Computed values

vacancy-compensated Zr-doped zinc-blende GaN (Zr on 6.25% and vacancies on 2.08% of cation sites), stress-free, one quasi-random Ga44Zr3N48 cell by r²SCAN+rVV10 → Bader charge of Ga (average) 1.65 e, Bader charge of Zr (average) 2.29 e, Bader charge of N (average) -1.65 e
step in which surface-bound cyclopentadienyl reacts with one O adatom to leave the CCHCHCHCH ring and OH bound to Ru(10-11) by r²SCAN+rVV10//rev-vdW-DF2 (remark: not checked against measurements) → reaction energy relative to isolated adsorbed species, without coadsorbate interactions 0.57 eV
bilayer of GaSe-type In2SSe (Se-In-In-S from the bottom) on InSe sliding from AbbA BaaB to AbbA CbbC stacking, sites lettered from the bottom, anions in capitals, strained to a common lattice by DFT-LDA (remark: not checked against measurements; the LDA lacks long-range dispersion) → interlayer binding energy (in AbbA CbbC stacking) 10.21 meV/Å²
SiGe (F-43m) with 6.25% of the Ge atoms replaced by B (1.5×10²¹ cm⁻³), ordered alloy, periodic array of neutral dopants, at the undoped r2SCAN lattice, no spin-orbit coupling by r2SCAN meta-GGA (remark: not checked against measurements) → dopant-induced VB edge shift (host-core reference) 0.109 eV, valence-band-edge spectral weight after doping 98 %, atom-projected weight of B at the valence band edge E<sub>V</sub> 3.3 %, CBM energy of the doped crystal relative to the pristine CBM, after alignment at the host cores 0.076 eV, spectral weight retained by the conduction band edge 97 %, B contribution to the conduction band minimum 0.7 %
bare Cu(111) surface, O atom (bonded to Mo) of intact adsorbed MoO2Cl2, coverage 1.14 per nm² by r²SCAN+rVV10 (remark: partly dissociated, with a bond stretched by over 18%; at best metastable, as a reacted form is lower) → O-Mo bond distance 1.68 angstrom, z coordinate relative to the highest non-hydrogen atom of the slab without adsorbate 3.3 angstrom
alpha-tungsten, Nb<sub>W</sub> by RPBE (remark: the same calculation in PBEsol missed its lab check) → triply degenerate eigenvalue of the elastic dipole tensor (> 0 for dilatation of the crystal) 3.0 eV
hydroxylated m-ZrO<sub>2</sub>(-111) with 4.5 bridging OH/nm², bis(ethylcyclopentadienyl)ruthenium adsorbed on a full inhibitor layer of trimethoxy(propyl)silane (bound by Si(nPr)(OMe)3 + H* → SiC5H13O2* + CH4O; 2.3 per nm²), 1.33 nm² cell by optB88-vdW//r²SCAN+rVV10 (remark: not checked against measurements; includes a rearrangement of the surface) → molecular ΔE<sub>ads</sub> (negative for binding) -0.82 eV
reaction Al(C2H5)2(dmap)* → Al(C2H5)(dmap)* + C2H5* on Al-terminated θ-CuAl2(001), dmap: 1-dimethylamino-2-propoxide by r²SCAN+rVV10//rev-vdW-DF2 (remark: this method puts whole depositions too far uphill) → reaction energy relative to isolated adsorbed species, without coadsorbate interactions -0.06 eV
rutile TiO<sub>2</sub> supercell (24 formula units) containing 1 oxygen vacancy and 2 Al substituting for Ti, lowest arrangement found, stress-free, space group Amm2, the ideal rutile cell's axes a ≤ b by DFT-LDA (remark: the same calculation in r2SCAN+rVV10 missed its lab check; functionals disagree on whether it's polar; the cell is polar, so this may be a frozen ferroelectric's response; undoped rutile TiO2 comes out much too soft) → frequency of the soft mode polarized along a 79 cm⁻¹, ω<sub>soft</sub> (E ∥ b) 79 cm⁻¹, wavenumber of the soft transverse optical phonon polarised along c 71 cm⁻¹, soft-mode dielectric strength normalised to the sum over all polar phonons (E ∥ a) 0.10, soft-mode fraction of the ionic dielectric tensor component ε<sub>ion</sub>,bb 0.10, soft-mode fraction of the ionic dielectric constant along c 0.50
MoO<sub>2</sub>Cl<sub>2</sub> adsorbate on a clean TiO<sub>2</sub>(101) substrate (anatase phase), coverage 0.86 per nm², intact by r²SCAN+rVV10 (remark: not checked against measurements; partly dissociated, with a bond stretched by over 18%) → adsorption energy (negative if bound) -1.69 eV
bare TiN(100) slab, (2,4-dimethylpentadienyl)(ethylcyclopentadienyl)ruthenium adsorbed on a full inhibitor layer of trimethoxy(propyl)silane (bound by Si(nPr)(OMe)3 → SiC5H13O2* + CH3O*; 1.7 per nm²), 1.78 nm² cell by r²SCAN+rVV10 (remark: its electronic state is in doubt) → shortest distance from the molecule's Ru to an inhibitor's H 3.11 angstrom, z(Ru, precursor) − z(top heavy atom, undisturbed layer) 2.4 angstrom, net molecular charge in the adsorbed state (Bader partitioning) 0.02 e
AlH3(NMe3) adsorbed on bare Mo(110), coverage 0.89 per nm², intact by r²SCAN+rVV10 (remark: this method missed its lab check; at best metastable, as a reacted form is lower in r2SCAN+rVV10) → adsorption energy (negative if bound) -3.95 eV
an isolated pair of neutral N and Os atoms, lowest electronic state found, classical scattering by the repulsive part of the potential, by centre-of-mass energy by scalar-relativistic r²SCAN (remark: not checked against measurements) → transport cross section at 100 eV 2.61 Å², transport cross section at 300 eV 1.66 Å², transport cross section at 1000 eV 0.871 Å², transport cross section at 3000 eV 0.417 Å²
amorphous multicomponent oxide with In, Ga and Zn cations in a mole ratio of 4:1:1, O atom (neighbours Zn at 1.91 Å (which has 4 O), In at 2.17 Å (6 O), In at 2.21 Å (6 O), In at 2.23 Å (6 O); 2.35 Å from the defect) at interstitial H (charge 0; as H on metal; nearest metals Zn at 2.0 Å, In at 2.2 Å, Zn at 2.6 Å, In at 2.8 Å and In at 3.1 Å) by r2SCAN meta-GGA (remark: a learned potential made the glass; the structure isn't a minimum in HSE06; this form is never the stable one in HSE06) → l = 0 component of the spin population in the atom's PAW augmentation sphere 0.003 electrons, p-electron spin moment of the atom within its PAW sphere 0.066 electrons
surface decomposition of CH<sub>3</sub>CCC(CH<sub>3</sub>)O* to CH<sub>3</sub>CCCCH<sub>3</sub>* + O* on the Al termination of RuAl(100) by r²SCAN+rVV10//rev-vdW-DF2 (remark: not checked against measurements) → reaction energy relative to isolated adsorbed species, without coadsorbate interactions -0.10 eV
electron-impact dissociative attachment of CH<sub>3</sub>CF=CH<sub>2</sub> gas producing CH<sub>3</sub>CCH<sub>2</sub> + F⁻, parent molecule: 2-fluoropropene by ωB97M-V//ωB97X-D3(BJ) (remark: not checked against measurements) → 0 K thermochemical threshold energy 2.04 eV